First-principles data

Formula	Symmetry	Case	experiment	Theory	Result
Rh₃Pt₃Co₄Mg₃Cu₁₃O₂₆	R3, rhombohedral	-	-	r2SCAN+U	volumetric mass density 7.03 g cm⁻³; signed distance to the hull of all other phases (positive above) 52 meV per atom
CoSn-type InNi	-	-	-	r²SCAN	volumetric mass density 8.47 g cm⁻³; cohesion energy 3.75 eV per atom; electronic density of states at the Fermi level N(EF) 0.42 per eV per atom
La2AuGe3	P-6m2	-	-	r²SCAN	volumetric mass density 7.96 g cm⁻³; signed distance to the hull of all other phases (positive above) 22 meV per atom; cohesion energy 4.69 eV per atom; electronic density of states at the Fermi level N(EF) 0.38 per eV per atom
orthorhombic lanthanum titanium trioxide	-	-	-	r2SCAN+U	volumetric mass density 6.18 g cm⁻³; signed distance to the hull of all other phases (positive above) -69 meV per atom
SrWO4	P21/c	-	SrWO4 (scheelite, I41/a): density = 6.35 g/cm³ (calculated from X-ray cell)	r2SCAN+U	volumetric mass density 6.96 g cm⁻³; signed distance to the hull of all other phases (positive above) 55 meV per atom
GaMn₆TmGe₅	Cmm2, orthorhombic	-	-	r²SCAN	volumetric mass density 7.66 g cm⁻³; signed distance to the hull of all other phases (positive above) 38 meV per atom; electronic density of states at the Fermi level N(EF) 0.41 per eV per atom
AlBe₂Rh	Fm-3m, cubic	-	-	r²SCAN	volumetric mass density 5.65 g cm⁻³; signed distance to the hull of all other phases (positive above) 299 meV per atom; cohesion energy 4.58 eV per atom; electronic density of states at the Fermi level N(EF) 0.32 per eV per atom
La2RuIrO7	Imma	-	-	SCAN	volumetric mass density 7.91 g cm⁻³
HfLu₃Te₄	R-3m, rhombohedral	spin-paired calculation	-	r2SCAN+rVV10	volumetric mass density 9.63 g cm⁻³; cohesion energy 4.82 eV per atom; electronic density of states at the Fermi level N(EF) 0.597 per eV per atom
AuHg₂PO₄	Pbam, orthorhombic	-	-	r²SCAN	volumetric mass density 9.14 g cm⁻³; signed distance to the hull of all other phases (positive above) 61 meV per atom; cohesion energy 3.59 eV per atom
PtRh₂Ba₈	C2/m, monoclinic	-	-	r2SCAN+rVV10	volumetric mass density 4.89 g cm⁻³; signed distance to the hull of all other phases (positive above) 40 meV per atom; cohesion energy 3.52 eV per atom; electronic density of states at the Fermi level N(EF) 0.68 per eV per atom
Sn₂BaSb₂	R-3m, rhombohedral	-	-	r2SCAN+rVV10	volumetric mass density 6.05 g cm⁻³; signed distance to the hull of all other phases (positive above) 2 meV per atom; cohesion energy 3.49 eV per atom
chalcopyrite BeCN2	I-42d	-	-	r2SCAN+rVV10	volumetric mass density 3.35 g cm⁻³; signed distance to the hull of all other phases (positive above) 112 meV per atom; cohesion energy 5.83 eV per atom
InRh₂Sc	P6₃/mmc, hexagonal	-	-	r²SCAN	volumetric mass density 8.51 g cm⁻³; signed distance to the hull of all other phases (positive above) 294 meV per atom; cohesion energy 4.96 eV per atom; electronic density of states at the Fermi level N(EF) 0.72 per eV per atom
Ag₄Li₂Te₃	P2₁/c, monoclinic	-	-	r2SCAN+D4	volumetric mass density 6.90 g cm⁻³; signed distance to the hull of all other phases (positive above) 66 meV per atom
SnAu₂RaS₄	I222, orthorhombic	-	-	r²SCAN	volumetric mass density 6.51 g cm⁻³; cohesion energy 3.80 eV per atom
Pd₃Co₂O₉	P-1, triclinic	-	-	r²SCAN	volumetric mass density 6.92 g cm⁻³; signed distance to the hull of all other phases (positive above) 35 meV per atom; cohesion energy 4.11 eV per atom
Cu₂CaNaH₆	Fm-3m, cubic	-	-	r²SCAN	volumetric mass density 3.70 g cm⁻³; signed distance to the hull of all other phases (positive above) 15 meV per atom; cohesion energy 2.75 eV per atom; electronic density of states at the Fermi level N(EF) 0.10 per eV per atom
Zn₂Ge₃O₈	P4₃32, cubic	-	density = 5.72 g/cm³ (ordered spinel, X-ray density)	r²SCAN	volumetric mass density 5.68 g cm⁻³; signed distance to the hull of all other phases (positive above) 6 meV per atom; cohesion energy 4.61 eV per atom
Li2CdCl4	P4122	-	-	r²SCAN	volumetric mass density 2.96 g cm⁻³; signed distance to the hull of all other phases (positive above) -2 meV per atom; cohesion energy 3.12 eV per atom
MgTe7	C2	-	-	r²SCAN	volumetric mass density 5.29 g cm⁻³; signed distance to the hull of all other phases (positive above) 66 meV per atom; cohesion energy 2.40 eV per atom
MoCaO₃	Pnma, orthorhombic	-	density = 5.171 g/cm³ (perovskite type, X-ray cell volume)	r2SCAN+U	volumetric mass density 5.10 g cm⁻³; signed distance to the hull of all other phases (positive above) 6 meV per atom
LaRuRh2Si2	Imma	-	-	LDA	volumetric mass density 8.79 g cm⁻³; signed distance to the hull of all other phases (positive above) 14 meV per atom; electronic density of states at the Fermi level N(EF) 0.35 per eV per atom
HfMo2O8	P-31c	-	-	r2SCAN+rVV10	volumetric mass density 4.96 g cm⁻³; signed distance to the hull of all other phases (positive above) 22 meV per atom; cohesion energy 6.33 eV per atom